Calculations on the gas-phase dissociative electron attachment e⁻ + NEt → CH3CHN⁻ + H (parent molecule: ethylnitrene) with ωB97M-V//ωB97X-D3(BJ) (remark: not checked against measurements) yield a reaction threshold energy from thermochemistry at 0 K of 0.70 eV. With B2GP-PLYP-D3(BJ)//ωB97X-D3(BJ), we obtain for the gas-phase ion-pair formation e⁻ + MoCp(CO) → MoCp⁻ + CO⁺ + e⁻ (remark: not checked against measurements; a ground state's spin is unsure; spin-contaminated) a reaction threshold energy from thermochemistry at 0 K of 15.59 eV. Calculations on the gas-phase dissociative ionization e⁻ + EtSH → CH3CHSH + H⁺ + 2 e⁻ (parent molecule: ethanethiol) with PBE0-D3(BJ)//ωB97X-D3(BJ) (remark: not checked against measurements) yield a reaction threshold energy from thermochemistry at 0 K of 17.42 eV. Calculations on the ionizing collision of an electron with a free AlOF molecule producing AlF + O⁺ + 2e with r2SCAN-D4//ωB97X-D3(BJ) (remark: not checked against measurements) yield a reaction threshold energy from thermochemistry at 0 K of 18.03 eV. With r2SCAN-D4//ωB97X-D3(BJ), we obtain for the reaction AlCl(NCO)(g) + e⁻ → AlCl⁺(g) + NCO⁻(g) + e⁻ (remark: not checked against measurements) a reaction threshold energy from thermochemistry at 0 K of 9.02 eV. With B2GP-PLYP-D3(BJ)//ωB97X-D3(BJ), we obtain for the gas-phase dissociative electron attachment e⁻ + Ti(MeCp)Cl3 → Ti(MeCp)Cl2 + Cl⁻ (remark: not checked against measurements) a reaction threshold energy from thermochemistry at 0 K of 0.38 eV. With ωB97M-V//ωB97X-D3(BJ), we obtain for the gas-phase ion-pair formation e⁻ + SeMe(iPr) → Se(iPr)⁻ + CH3⁺ + e⁻ (remark: not checked against measurements) a reaction threshold energy from thermochemistry at 0 K of 10.55 eV. Calculations on the gas-phase dissociative electron attachment e⁻ + MoO2Cl(OEt) → MoOCl(OEt) + O⁻ with B2GP-PLYP-D3(BJ)//ωB97X-D3(BJ) (remark: not checked against measurements) yield a reaction threshold energy from thermochemistry at 0 K of 5.26 eV. With r2SCAN-D4//ωB97X-D3(BJ), we obtain for the polar dissociation of an isolated InF2Br molecule to InFBr⁺ and F⁻ by electron impact (remark: not checked against measurements) a reaction threshold energy from thermochemistry at 0 K of 9.50 eV. Calculations on the reaction LaO(OH)(g) + e⁻ → LaO⁺(g) + OH⁻(g) + e⁻ with CCSD(T)//ωB97X-D3(BJ) (remark: not checked against measurements) yield a reaction threshold energy from thermochemistry at 0 K of 8.11 eV. Calculations on the gas-phase dissociative ionization e⁻ + GaMe3(NMe3) → GaMe2(NMe3)⁺ + CH3 + 2 e⁻ with r2SCAN-D4//ωB97X-D3(BJ) (remark: not checked against measurements) yield a reaction threshold energy from thermochemistry at 0 K of 7.88 eV. Calculations on the ionizing collision of an electron with a free GeH3 molecule producing GeH2 + H⁺ + 2e with PBE0-D3(BJ)//ωB97X-D3(BJ) (remark: not checked against measurements) yield a reaction threshold energy from thermochemistry at 0 K of 16.09 eV. With CCSD(T)//ωB97X-D3(BJ), we obtain for dissociative electron attachment to gas-phase AlH2(OH) yielding AlH(OH)⁻ + H (remark: not checked against measurements) a reaction threshold energy from thermochemistry at 0 K of 2.49 eV. With B2GP-PLYP-D3(BJ)//ωB97X-D3(BJ), we obtain for the gas-phase ion-pair formation e⁻ + BH(NMe2) → BH⁻ + NMe2⁺ + e⁻ (remark: not checked against measurements; a ground state's spin is unsure; the ion is taken intact, though it has a lower isomer) a reaction threshold energy from thermochemistry at 0 K of 13.41 eV. With B2GP-PLYP-D3(BJ)//ωB97X-D3(BJ), we obtain for the polar dissociation of an isolated NbCl4 molecule to NbCl3⁺ and Cl⁻ by electron impact (remark: not checked against measurements) a reaction threshold energy from thermochemistry at 0 K of 8.58 eV. Calculations on the gas-phase dissociative electron attachment e⁻ + C2F6 → CF3⁻ + CF3 (parent molecule: hexafluoroethane) with B2GP-PLYP-D3(BJ)//ωB97X-D3(BJ) (remark: not checked against measurements) yield a reaction threshold energy from thermochemistry at 0 K of 2.34 eV. With B2GP-PLYP-D3(BJ)//ωB97X-D3(BJ), we obtain for the gas-phase dissociative electron attachment e⁻ + Hf(NHMe)4 → Hf(NHMe)3 + NHMe⁻ (remark: not checked against measurements) a reaction threshold energy from thermochemistry at 0 K of 3.96 eV. Calculations on the gas-phase dissociative electron attachment e⁻ + BMe2(SiCl3) → BMe(SiCl3)⁻ + CH3 with CCSD(T)//ωB97X-D3(BJ) (remark: not checked against measurements) yield a reaction threshold energy from thermochemistry at 0 K of 2.77 eV. With B2GP-PLYP-D3(BJ)//ωB97X-D3(BJ), we obtain for the ionizing collision of an electron with a free GeOBr2 molecule producing GeOBr + Br⁺ + 2e (remark: not checked against measurements) a reaction threshold energy from thermochemistry at 0 K of 14.60 eV. With r2SCAN-D4//ωB97X-D3(BJ), we obtain for the polar dissociation of an isolated CHFBr molecule to CFBr⁺ and H⁻ by electron impact (remark: not checked against measurements) a reaction threshold energy from thermochemistry at 0 K of 12.30 eV. With CCSD(T)//ωB97X-D3(BJ), we obtain for dissociative electron attachment to gas-phase AuF3 yielding AuF2⁻ + F (remark: not checked against measurements) a reaction threshold energy from thermochemistry at 0 K of -2.58 eV. Calculations on the gas-phase dissociative ionization e⁻ + TiF4 → TiF3⁺ + F + 2 e⁻ with B2GP-PLYP-D3(BJ)//ωB97X-D3(BJ) (remark: not checked against measurements) yield a reaction threshold energy from thermochemistry at 0 K of 15.06 eV. Calculations on the gas-phase dissociative electron attachment e⁻ + AlCl2(NMe2) → AlCl2 + NMe2⁻ with PBE0-D3(BJ)//ωB97X-D3(BJ) (remark: not checked against measurements) yield a reaction threshold energy from thermochemistry at 0 K of 3.38 eV. With ωB97M-V//ωB97X-D3(BJ), we obtain for O⁻ production by DEA to gas-phase VOCl3 with VCl3 as the neutral fragment (remark: not checked against measurements; unsure, as CCSD(T) disagrees) a reaction threshold energy from thermochemistry at 0 K of 3.59 eV. Calculations on the gas-phase dissociative electron attachment e⁻ + EtOH → OEt + H⁻ (parent molecule: ethanol) with B2GP-PLYP-D3(BJ)//ωB97X-D3(BJ) (remark: not checked against measurements; a structure keeps a stray imaginary mode) yield a reaction threshold energy from thermochemistry at 0 K of 3.80 eV. Calculations on the gas-phase dissociative ionization e⁻ + 1,3,5-C6H3F3 → C6H2F3 (SMILES Fc1[c]c(F)cc(F)c1) + H⁺ + 2 e⁻ (parent molecule: 1,3,5-trifluorobenzene) with ωB97M-V//ωB97X-D3(BJ) yield a reaction threshold energy from thermochemistry at 0 K of 18.56 eV. Calculations on the gas-phase dissociative electron attachment e⁻ + SiH2Me → SiH2 + CH3⁻ with r2SCAN-D4//ωB97X-D3(BJ) (remark: not checked against measurements) yield a reaction threshold energy from thermochemistry at 0 K of 3.05 eV. With ωB97M-V//ωB97X-D3(BJ), we obtain for the gas-phase dissociative ionization e⁻ + GeF2 → GeF + F⁺ + 2 e⁻ (remark: not checked against measurements) a reaction threshold energy from thermochemistry at 0 K of 23.07 eV. Calculations on the gas-phase dissociative ionization e⁻ + AlF2(NH2) → AlF(NH2)⁺ + F + 2 e⁻ with ωB97M-V//ωB97X-D3(BJ) (remark: not checked against measurements) yield a reaction threshold energy from thermochemistry at 0 K of 14.28 eV. Calculations on the gas-phase dissociative electron attachment e⁻ + GaH3(NHMe2) → GaH2(NHMe2)⁻ (as loosely held pieces) + H with ωB97M-V//ωB97X-D3(BJ) (remark: not checked against measurements) yield a reaction threshold energy from thermochemistry at 0 K of 2.91 eV. With r2SCAN-D4//ωB97X-D3(BJ), we obtain for the gas-phase electron-impact dissociative ionization e + AlF2 → AlF⁺ + F + 2e (remark: not checked against measurements) a reaction threshold energy from thermochemistry at 0 K of 14.21 eV. With B2GP-PLYP-D3(BJ)//ωB97X-D3(BJ), we obtain for the gas-phase dissociative ionization e⁻ + Si3H8 → Si2H5 + SiH3⁺ + 2 e⁻ (remark: not checked against measurements) a reaction threshold energy from thermochemistry at 0 K of 11.17 eV.